GaGeLi$_2$ (P6$_3$/mmc) by r2SCAN => magnetization M 0.00 μB per atom
CaO$_5$Ti$_2$ (Cmcm) by HSE06 => calculated band gap 4.41 eV